Computed values

Task: estimate the r²SCAN result for an O atom (bonded to 3 Ga; 3.36 Å from the defect) at interstitial H (charge +1; as a hydroxyl; nearest metals Ga at 2.5 Å, Ga at 2.6 Å, Ga at 2.7 Å, Zn at 2.9 Å and Ga at 2.9 Å) in a-Ga-Zn-O (cation ratio Ga:Zn = 2:1) (remark: such values missed their lab check; a learned potential made the glass; includes a lasting rearrangement of the glass).
Answer: ¹⁷O quadrupole coupling constant (C_Q) 5.06 MHz and quadrupolar asymmetry 0.37

Q: What does rev-vdW-DF2 give for Al(iPr-amd)(CH3) adsorbed on Al/Cu-terminated η2-CuAl(001) (axes b < c < a) (iPr-amd: N,N'-diisopropylacetamidinate)?
A: The minimum adsorbate–surface Al–Cu distance is 2.38 Å, the shortest Al_ads–Al_surf distance is 2.90 Å, the minimum adsorbate–surface C–Al distance is 2.11 Å, the minimum adsorbate–surface N–Al distance is 2.02 Å, the length of the longest Al-C bond within the adsorbed species is 2.52 Å and the C–C bond length in the adsorbate is 1.53 Å.

Task: estimate the LAK on r2SCAN geometries result for an O atom (bonded to 1 In and 2 Ga; to 2 In and 2 Ga without the defect; 2.63 Å from the defect) at interstitial H (charge +1; as a hydroxyl; nearest metals Ga at 2.4 Å, Zn at 2.4 Å, Zn at 2.6 Å, In at 2.6 Å and In at 2.7 Å) in amorphous multicomponent oxide with In, Ga and Zn cations in a mole ratio of 3:2:1 (remark: such values missed their lab check; a learned potential made the glass).
Answer: ¹⁷O quadrupole coupling constant (C_Q) 4.82 MHz

Q: What does r2SCAN + Kubo-Greenwood on PBEsol geometries give for randomly placed Mg atoms on Ta sites in Ta (Im-3m) (12.0 per 100 lattice sites, atoms at rest, averaged over directions)?
A: The ρ<sub>0</sub> is 60.5 μΩ·cm and the ρ<sub>res</sub>/c (c = defect concentration) is 5.0 μΩ cm per % of sites.

Q: What does HSE06 on r2SCAN geometries give for an In atom (bonded to 5 O; 3.93 Å from the defect) at an O vacancy (charge 0; the missing O was bonded to 3 Ga; nearest metals Ga at 1.5 Å, Ga at 1.7 Å, Ga at 2.5 Å, Ga at 3.3 Å and Ga at 3.5 Å) in amorphous multicomponent oxide with In, Ga and Zn cations in a mole ratio of 1:4:1 (remark: such values missed their lab check, which had only other elements; a learned potential made the glass)?
A: The ¹¹⁵In NMR quadrupolar coupling parameter C_Q is 123 MHz.

Q: What does HSE give for a Si vacancy near the interface of HfO2/SiO2 on Si(110) (4.4 Å into the Si from interface 4, the lower (110) face of Si against SiO2, at a site bonded to 4 Si) (remark: one site in one model; a nearby site is lower; a lower state of another sort isn't counted; a broken-symmetry spin state; this method missed its lab check)?
A: The vertical trap level E<sub>T</sub> − E<sub>V</sub>(Si) for charge 0 → -1 is 0.96 eV, the Franck-Condon shift in the final state of the 0 → -1 charge transition is 0.26 eV, the vertical trap level E<sub>T</sub> − E<sub>V</sub>(Si) for charge -1 → 0 is 0.44 eV, the Franck-Condon shift in the final state of the -1 → 0 charge transition is 0.27 eV and the configuration coordinate displacement ΔQ for the 0/-1 transition is 2.6 amu^½ Å.

Q: What does PBEsol on r2SCAN geometries give for vacancy-mediated vanadium diffusion in Si<sub>2</sub>Zr (Cmcm) (Zr-site substitution with a V_Zr partner, c < a < b setting) (remark: the same calculation in r2SCAN missed its lab check; an upper bound)?
A: The diffusion activation energy at constant vacancy concentration is 4.49 eV.

Q: What does r2SCAN on r2SCAN+rVV10 geometries give for an O atom (bonded to C; O-C 1.16 Å) of intact adsorbed dicobalt hexacarbonyl tert-butylacetylene on Ge(100)-p(2×2) (clean, buckled dimers) (0.78 nm⁻² coverage) (remark: partly dissociated, with a bond stretched by over 18%)?
A: The initial-state Bader charge of O (no core hole) is -1.15 e, the net Bader charge of the core-ionized oxygen atom, core-hole charge included is -0.70 e and the adsorbate Bader electron gain in the core-hole state (overstates charge transfer) is 0.36.

Q: What does PBEsol ΔSCF on HSE06 geometries give for an O atom (bonded to 1 H at 0.98 Å, 1 Zn at 1.96 Å and 1 Ga at 1.99 Å; bonded to the added H; 1.7 Å into the amorphous InGaZnO4 from the interface) at Cu on Ga's site with added H (charge 0; spin moment 1 μB; 1.5 Å into the amorphous InGaZnO4 from the interface) in a stack of a-Al<sub>2</sub>O<sub>3</sub> on a-InGaZnO<sub>4</sub> (remark: atoms' shifts narrowly missed their lab check; one small model of the interface; includes a wider rearrangement of the stack)?
A: The O 1s chemical shift due to initial-state effects, relative to the same atom in the defect-free system is 1.39 eV and the final-state relaxation contribution to the O 1s BE shift vs. the same atom with no defect is 0.57 eV.

Task: estimate the r²SCAN result for an O atom (bonded to 4 In; 3.49 Å from the defect) at an O vacancy holding two H (charge 0; as two H on metals; the missing O was bonded to 4 In; nearest metals In at 2.1 Å, In at 2.2 Å, In at 2.4 Å, In at 2.9 Å and In at 3.9 Å) in amorphous In<sub>2</sub>O<sub>3</sub> (a-In<sub>2</sub>O<sub>3</sub>) (remark: not checked against measurements; a learned potential made the glass; with the core hole its sign may differ).
Answer: O 1s BE shift (initial state only) vs. mean O BE of the defect-free film 0.12 eV and initial-state O 1s core-level shift (CLS) from the same atom's binding energy in the pristine structure -0.16 eV

Task: estimate the rev-vdW-DF2 result for Ir(acac)(CO)<sub>2</sub>_ad → Ir(CH<sub>3</sub>C(O)CC(CH<sub>3</sub>)O)(CO)<sub>2</sub>_ad + H_ad on iridium (111) bearing 11.2 preadsorbed Al per nm² (1.61 nm² cell, acac: acetylacetonate) (remark: this method missed its lab check on clean surfaces' barriers; the barrier may be far too high, as the path may not begin at the reactant's lowest pose; the surface itself rearranges; the search may have missed a lower arrangement of the layer; the barrier may be too low, as DFT didn't follow the whole path; it binds differently on the clean surface).
Answer: difference in gas-referenced transition-state energy between the covered and clean surfaces (covered − clean) -0.67 eV

Task: estimate the r2SCAN+rVV10 with HSE06 band edges result for an As interstitial (As<sub>i</sub>) in ordered GeSe<sub>0.25</sub>S<sub>0.75</sub> (P-1) (chemically ordered alloy) (remark: a lower state may be missing; a further charge may be stable).
Answer: upper limit of the stable charge-state range 3 e and lowest stable charge state q -1 e

Task: estimate the r2SCAN+rVV10 result for wurtzite GaN with Mg on 8.33% of the cation sites and Hf on 8.33% of the cation sites ((0001) film at +2% biaxial strain, one quasi-random Ga40Mg4Hf4N48 cell, lowest unconstrained path found for polarization reversal in 48 formula units) (remark: not checked against measurements).
Answer: polarization switching barrier 93.7 meV per formula unit

Q: What does LAK with a full core hole on r2SCAN geometries give for an O atom (neighbours Ga at 1.86 Å (which has 4 O), In at 2.06 Å (4 O), In at 2.14 Å (5 O)) in a-In-Ga-O (cation ratio In:Ga = 1:2) (pristine, quenched model 8, 1 eV broadening, energies calibrated against the measured ZnO peak) (remark: not checked against measurements; a learned potential made the glass)?
A: The O K-edge absorption intensity at the top of peak 1 of 3 (as a cross section) is 0.93 Mb, the σ<sub>peak</sub> (O K-edge, 2nd of 3 peaks) is 0.75 Mb and the oxygen K-edge X-ray absorption cross section at peak 3 of 3 is 0.52 Mb.

Task: estimate the GGA-PBEsol result for the P21/c monoclinic phase of ZrO<sub>2</sub> with In dopants at 6.25% of cation sites and charge-neutralizing O vacancies at 1.56% of sites (epitaxial constraint: polar phase (001), biaxial strain -2%, orientation of lowest energy for this phase, 1 SQS, Zr<sub>30</sub>In<sub>2</sub>O<sub>63</sub>) (remark: not checked against measurements).
Answer: energy relative to the polar orthorhombic Pca2_1 film -39.2 meV per formula unit

Task: estimate the HSE06 ΔSCF on r2SCAN+rVV10 geometries result for an F atom (in F5Ta; bonded to Ta, and to Si of the surface) of reacted TaF5 (turned into ClF5Ta (with Cl from the slab, on Si)) on 2×1-reconstructed Si(100) slab with both atoms of every dimer singly Cl-terminated (0.85 nm⁻² coverage) (remark: not checked against measurements; other products may be lower).
Answer: F 1s BE shift from the 5-atom average of F bonded to Ta in gas-phase TaF<sub>5</sub> -0.96 eV

Task: estimate the ωB97M-V/C-PCM//B3LYP-D4 result for the Si-C bond-breaking step in the aqueous etch of Si(OSiH<sub>3</sub>)(OH)<sub>2</sub>-CH<sub>3</sub> (cluster model of an organosilicate low-k dielectric) by water aided by ethylenediamine (3 additional explicit H₂O, etchant at 1 mol L⁻¹, associative reaction path) (remark: this method missed its lab check).
Answer: G<sub>rel</sub> of the reactant complex (RC) at 25 °C, with the infinitely separated reactants set to zero 7.7 kJ mol⁻¹, Gibbs energy of activation for TS1 measured from the separated reactants (Si-O formation and H transfer, 25 °C) 64.2 kJ mol⁻¹, ΔG of the adduct intermediate with respect to the separate reactants at 25 °C 50.6 kJ mol⁻¹, ΔG of TS2 vs. separated reactants (Si–C cleavage + H transfer, 25 °C) 148.0 kJ mol⁻¹ and G(product complex) − G(separated reactants) at 25 °C -79.8 kJ mol⁻¹

Q: What does DD-RSH-CAM give for Ag at the In position (AgIn) in ordered In<sub>0.25</sub>Al<sub>0.75</sub>P (P-43m) (chemically ordered alloy) (remark: less sure for a partly filled d or f shell)?
A: The (+1/0) level relative to the valence band maximum is 0.34 eV, the (+1/0) level's depth below the conduction band minimum is 2.21 eV, the (0/-1) level relative to the valence band maximum is 0.84 eV, the (0/-1) level's depth below the conduction band minimum is 1.71 eV, the (-1/-2) level relative to the valence band maximum is 1.30 eV and the (-1/-2) level's depth below the conduction band minimum is 1.25 eV.

Task: estimate the r2SCAN on HSE06 geometries result for Be on B's site next to C on B's site in h-BN (P63/mmc) (at the measured lattice, charge -1, spin 1/2, about Cs symmetry, nucleus: B with 3 N at 1.40 to 1.48 Å, 2.54 Å from the atom with the most spin).
Answer: ¹¹B nuclear quadrupole coupling eQV_zz/h 3.38 MHz and net spin within the atom's Voronoi cell 0.042 electrons

Q: What does transition-state theory on PBEsol give for a single Pd atom adsorbed at an A-type, square-microfaceted step of Ti(0001) (remark: the same calculation in r2SCAN+rVV10 missed its lab check on barriers)?
A: The k<sub>hop</sub>,down per path (T = 25 °C) is 2.2e-09 s⁻¹, the k<sub>hop</sub>,down per path (T = 100 °C) is 3.6e-05 s⁻¹, the k<sub>hop</sub>,down per path (T = 250 °C) is 2.2 s⁻¹ and the k<sub>hop</sub>,down per path (T = 400 °C) is 1000 s⁻¹.

Q: What does ωB97M-V/SMD//B3LYP-D4 give for Ge–Si bond cleavage in GeH(SiH<sub>3</sub>)(OH)-SiH<sub>3</sub> (a cluster model of SiGe) by NH<sub>2</sub>O⁻ in aqueous solution (adduct-free direct pathway, 1 M etchant, 3 added explicit waters) (remark: this method missed its lab check)?
A: The electronic energy of the pre-reaction complex with respect to the separated reactants is -54.0 kJ mol⁻¹, the electronic energy of the reaction intermediate (bond broken, new group bound to the centre) relative to the isolated reactants is 9.9 kJ mol⁻¹, the electronic energy of the second saddle point (H transfer) relative to the separated-reactant asymptote is 36.3 kJ mol⁻¹ and the electronic energy of the product complex relative to the isolated reactants is -59.9 kJ mol⁻¹.

Q: What does r2SCAN+rVV10 give for a C atom (in C6MoO6; bonded to O and Mo, and to 3 Ta of the surface; one of 4 alike) of reacted Mo(CO)6 (split into C5MoO5 (on Ta) and CO (on Ta)) on bare θ-TaN(0001), ending in Ta (1.12 nm⁻² coverage) (remark: the surface is metastable, as it has a lower form; other products may be lower)?
A: The C-O bond distance is 1.31 Å, the C-Mo bond distance is 2.40 Å, the minimum C–Ta bond distance to the substrate is 2.02 Å, the longest C–Ta(surf) bond length is 2.44 Å and the height relative to the topmost heavy atom of the surface before adsorption is 1.5 Å.

Task: estimate the HSE06 ΔSCF on r2SCAN+rVV10 geometries result for a surface Zn atom (bonded to 3 O, and to C and Zn of the adsorbate; 1.2 Å below the adsorbate-free surface's top heavy atom) beside intact adsorbed ZnEt2 on hydroxylated wurtzite ZnO(0001) surface with 5.6 OH per nm² in bridge sites (0.92 nm⁻² coverage) (remark: its lab check passed, but had no case like this; the slab has an unscreened polarization field; the slab's own field lowers the top's lines by roughly 0.2 eV against the substrate's; at best metastable, as a reacted form is lower; a bond of the surface opens).
Answer: ΔBE(Zn 2p3/2) vs. the substrate peak 0.74 eV

Task: estimate the r²SCAN result for an ordered alloy with O on 1 of 8 N sites in TiN (Fm-3m) (neutral Ti8N7O cell of symmetry Fm-3m, in tension along [100], other stresses relaxed).
Answer: lateral strain normal to both the tensile axis and [010] at 12.5% elongation -2.0 %, lateral strain normal to both the tensile axis and [010] at 15% elongation -2.4 % and lateral strain normal to both the tensile axis and [010] at 17.5% elongation -2.8 %